r2SCAN run on rhombohedral Ba3Tc2O8 in R-3m, (0001) surface finished: surface energy per unit area = 0.6 J/m2